According to r²SCAN+rVV10, the reaction C2H6Si* → CH3* + CH3Si* at a full inhibitor layer of dichlorodimethylsilane (bound by SiMe2Cl2 → SiC2H6* + 2 Cl*; 2.0 per nm²) on bare W(110) surface (lateral cell area: 1.48 nm²) (remark: this method missed its lab check on layers' densities and losses; other bonds change too) has an activation energy E_a of 0.43 eV. At the optB88-vdW//r²SCAN+rVV10 level, the reaction Hf(NMe2)4 → C8H23HfN4* + H* (by C-H scission; Hf(NMe2)4 = tetrakis(dimethylamido)hafnium) at a full inhibitor layer of butanethiol (bound by BuSH → C4H9S* + H*; 4.4 per nm²), less one molecule per cell, on NiSi(010) without adsorbates, in the Pnma convention that takes b as the shortest axis (lateral cell area: 1.13 nm²) (remark: not checked against measurements; crowded by its periodic images; the inhibitors move aside, over an unknown barrier; the reference layer relaxed to a lower form; the slab has a lower form) shows an activation barrier from the adsorbed state of 1.87 eV. According to r²SCAN+rVV10, the reaction Ru(EtCp)* + H2 → RuH* + EtCpH on hydroxylated monoclinic ZrO2(-111), with 4.5 bridging OH per nm², carrying the product of O-H* + Ru(EtCp)(dmpd) → O-Ru(EtCp)* + Hdmpd (lateral cell area: 1.33 nm²) (remark: not checked against measurements; a barrierless path may exist; from a constrained structure, not a true saddle; includes a rearrangement of the surface) has an activation barrier from the adsorbed state of 0.16 eV. According to ωB97M-V//r²SCAN+rVV10, the reaction acetone → C3H5O* + H* (as an enolate) on amorphous HfO2 film surface with an areal OH density of 6.7/nm² (lateral cell area: 1.19 nm²) (remark: r2SCAN+rVV10 missed its lab check on barriers; one patch of a glass that a learned potential made) has an activation barrier from the adsorbed state of 1.04 eV and a transition-state energy relative to the separated reactants of -0.07 eV. According to optB88-vdW//r²SCAN+rVV10, the reaction C2H5O* + H2O → EtOH + OH* at a full inhibitor layer of ethanol (bound by EtOH + OH* → C2H5O* + H2O; 3.4 per nm²) on amorphous MoO3 with 4.1 OH/nm² (model of the native oxide on Mo) (lateral cell area: 1.46 nm²) (remark: r2SCAN+rVV10 missed its lab check on layers' densities and losses; one patch of a glass that a learned potential made) has an activation barrier from the adsorbed state of 0.71 eV, a transition-state energy relative to the separated reactants of 0.28 eV and a reaction energy between isolated reactants and isolated products of 0.22 eV. According to RPBE//r²SCAN+rVV10, the reaction Hf(NMe2)4 → C8H23HfN4* + H* (by C-H scission; Hf(NMe2)4 = tetrakis(dimethylamido)hafnium) on bare Rh(111) surface (lateral cell area: 0.99 nm²) (remark: r2SCAN+rVV10 missed its lab check on barriers; crowded by its periodic images; its electronic state is in doubt; r2SCAN+rVV10's magnetism here may be an artefact) has an activation barrier from the adsorbed state of 0.55 eV and a transition-state energy relative to the separated reactants of 0.87 eV. At the r²SCAN+rVV10 level, the reaction [CH3O3S]* + Ru(tmm)(CO)3 → [CH3O3S]Ru(tmm)(CO)2* + CO (Ru(tmm)(CO)3 = tricarbonyl(trimethylenemethane)ruthenium) at a full inhibitor layer of methanesulfonic acid (bound by MeSO3H → CH3SO3* + ½ H2; 5.6 per nm²) on bare TiN(100) surface (lateral cell area: 1.78 nm²) (remark: not checked against measurements; its electronic state is in doubt) shows an activation barrier from the adsorbed state of 1.88 eV. At the optB88-vdW//r²SCAN+rVV10 level, the reaction MoCl5 → MoCl4* + Cl* at a full inhibitor layer of butanethiol (bound by BuSH → C4H9S* + ½ H2; 5.0 per nm²) on Mo(110), with half a layer of O in threefold hollows (2×1) (1.82 nm² cell) (remark: not checked against measurements; from a constrained structure, not a true saddle; the adsorbed precursor is ionized, so this holds only at about one per cell) shows an activation barrier from the adsorbed state of 2.96 eV. According to ωB97M-V//r²SCAN+rVV10, the reaction CCTBA → Co2(CO)5(C6H10)* + CO (CCTBA = dicobalt hexacarbonyl tert-butylacetylene) on a-Si3N4 surface bearing 4.3 NH2 groups and 4.3 NH groups per nm² (lateral cell area: 1.16 nm²) (remark: r2SCAN+rVV10 missed its lab check on barriers; a lower, reacted state exists; its edge-sharing tetrahedra may be unusually reactive; its electronic state is in doubt; one patch of a glass that a learned potential made; the adsorbed and transition states count from slightly different forms of the surface; the reference surface relaxed to a lower form; the slab has a lower form) has an activation barrier from the adsorbed state of 1.24 eV. According to optB88-vdW//r²SCAN+rVV10, the reaction Cu(dmap)2 → C10H23CuN2O2* + H* (by C-H scission; Cu(dmap)2 = bis(1-dimethylamino-2-propoxo)copper) on bare Ru(0001) surface (lateral cell area: 1.57 nm²) (remark: r2SCAN+rVV10 missed its lab check on barriers; other bonds change too; the adsorbed molecule has a nearly broken bond) has an activation barrier from the adsorbed state of 0.87 eV. According to r²SCAN+rVV10, the reaction C4H9S* → C4H9* + S* at a full inhibitor layer of butanethiol (bound by BuSH → C4H9S* + ½ H2; 6.5 per nm²) on bare NiAl(110) surface (lateral cell area: 0.92 nm²) (remark: this method missed its lab check on layers' densities and losses) has an activation energy E_a of 1.06 eV. At the r²SCAN+rVV10 level, the reaction C2H3O2* → C2H2O + HO* at a full inhibitor layer of acetic acid (bound by AcOH → C2H3O2* + ½ H2; 7.2 per nm²) on bare Pt(111) surface (lateral cell area: 1.67 nm²) (remark: this method missed its lab check on layers' densities and losses; a higher saddle may lie on the way; the saddle may be that of another motion) shows an activation energy E_a of 3.59 eV. According to optB88-vdW//r²SCAN+rVV10, the reaction N-H* + RuCp2 → N-Ru(C5H5)* + CpH (RuCp2 = bis(cyclopentadienyl)ruthenium) on Si(100)-(2×1), with one NH2 and one H on each dimer, and every NH2 on the same side of the row (1.18 nm² cell) (remark: r2SCAN+rVV10 missed its lab check on barriers; a higher saddle may lie on the way) has an activation barrier from the adsorbed state of 2.15 eV and a transition-state energy relative to the separated reactants of 1.38 eV. At the optB88-vdW//r²SCAN+rVV10 level, the reaction C2F3O2* + H2O → CF3COOH + OH* at a full inhibitor layer of CF3COOH (bound by CF3COOH → C2O2F3* + ½ H2; 6.1 per nm²) on bare Cu(111) (1.48 nm² cell) (remark: r2SCAN+rVV10 missed its lab check on layers' densities and losses; includes a rearrangement of the surface) shows an activation barrier from the adsorbed state of 0.71 eV. According to r²SCAN+rVV10, the reaction HfCp(NMe2)3 → Hf(NMe2)3* + C5H5* (HfCp(NMe2)3 = (cyclopentadienyl)tris(dimethylamido)hafnium) on bare Ir(111) surface (lateral cell area: 1.02 nm²) (remark: this method missed its lab check on barriers; crowded by its periodic images; the adsorbed molecule has a nearly broken bond) has an activation barrier from the adsorbed state of 1.95 eV. At the rev-vdW-DF2//r²SCAN+rVV10 level, the reaction MoF6 → MoF6* (in which the surface's Si-Ge bond parts) on Si0.5Ge0.5(100) with OH on the Si end and H on the Ge end of each dimer, placed on alternate sides of the row (lateral cell area: 1.22 nm²) (remark: r2SCAN+rVV10 missed its lab check on barriers; a spin crossing wasn't calculated; an electron probably moves on adsorption; its electronic state is in doubt; one random arrangement of the alloy; the path was followed in a higher electronic state) shows an activation barrier from the adsorbed state of 0.75 eV. According to rev-vdW-DF2//r²SCAN+rVV10, the reaction O-H* + MoO2(acac)2 → O-MoO2(acac)* + Hacac (MoO2(acac)2 = bis(acetylacetonato)dioxomolybdenum) at a full inhibitor layer of acetylacetone (enol) (bound by Hacac + OH* → C5H7O2* + H2O; 3.6 per nm²) on amorphous Al2O3 film surface with an areal OH density of 7.2/nm² (lateral cell area: 1.11 nm²) (remark: not checked against measurements; crowded by its periodic images; one patch of a glass that a learned potential made; the slab has a lower form) has an activation barrier from the adsorbed state of 2.56 eV. According to rev-vdW-DF2//r²SCAN+rVV10, the reaction Mo(PhEt)2 → Mo(PhEt)* + PhEt (Mo(PhEt)2 = bis(ethylbenzene)molybdenum) on alpha-cristobalite SiO2(101) with 4.9 surface Si-H sites/nm² (lateral cell area: 1.63 nm²) (remark: r2SCAN+rVV10 missed its lab check on barriers; a lower path may exist; from a constrained structure, not a true saddle) has an activation barrier from the adsorbed state of 2.60 eV and a transition-state energy relative to the separated reactants of 2.06 eV. According to RPBE//r²SCAN+rVV10, the reaction HfCpCl3 → C5H4Cl3Hf* + H* (by C-H scission, on the surface's metal atoms; HfCpCl3 = trichloro(cyclopentadienyl)hafnium) on bare TaN(100), cubic phase, distorted (lateral cell area: 1.54 nm²) (remark: r2SCAN+rVV10 missed its lab check on barriers; its electronic state is in doubt; the ideal slab's distortion is peculiar to this cell) has an activation barrier from the adsorbed state of 1.56 eV. According to r²SCAN+rVV10, the reaction O-H* + MoF6 → O-MoF5* + HF (with that O pulled off the surface in the product's settled form) on hydroxylated wz-ZnO(0001) slab with a bridging OH surface density of 5.6 nm⁻² (lateral cell area: 1.08 nm²) (remark: this method missed its lab check on barriers; includes a rearrangement of the surface; the polar slab has an unscreened field; the saddle may be that of another motion) has an activation barrier from the adsorbed state of 1.05 eV. At the optB88-vdW//r²SCAN+rVV10 level, the reaction PH2(tBu) → PH2* + tBu* (PH2(tBu) = (tert-butyl)phosphine) on clean Ge(100)-p(2×2) with buckled dimers (lateral cell area: 1.28 nm²) (remark: r2SCAN+rVV10 missed its lab check on barriers; a higher saddle may lie on the way; a lower path may exist; a structure isn't fully relaxed; an approximate top, which may be no true saddle) shows an activation barrier from the adsorbed state of 1.86 eV and a transition-state energy relative to the separated reactants of 0.51 eV. According to r²SCAN+rVV10, the reaction Mo(CO)3(cht·H)* + H2 → MoH(CO)3(cht·H)* + H* (with that H on an atom that held the fragment) on amorphous WO3 with 4.1 OH per nm² (a model of tungsten's native oxide), carrying the product of O-H* + Mo(cht)(CO)3 → O-Mo(CO)3(cht·H)* (lateral cell area: 1.46 nm²) (remark: not checked against measurements; a lower path may exist; an unconfirmed saddle; one patch of a glass that a learned potential made; the precursor's own reaction is doubtful) has an activation barrier from the adsorbed state of 1.15 eV and a transition-state energy relative to the separated reactants of 1.06 eV. At the r²SCAN+rVV10 level, the reaction Mo(NtBu)2(NMe2)* + H2 → MoH(NtBu)(NHtBu)(NMe2)* (with further changes of bonds) on amorphous TiO2 (4.1 OH per nm²) with Mo(NtBu)2(NMe2)2 chemisorbed at a surface O-H site as O-Mo(NtBu)2(NMe2)* after loss of one dimethylamine molecule (lateral cell area: 1.46 nm²) (remark: not checked against measurements; one patch of a glass that a learned potential made; other bonds change too; the precursor's own reaction is doubtful) shows an activation barrier from the adsorbed state of 0.63 eV, a transition-state energy relative to the separated reactants of 0.45 eV and a ΔE_rxn (separated reactants → adsorbed products, surface annealed) of -0.96 eV.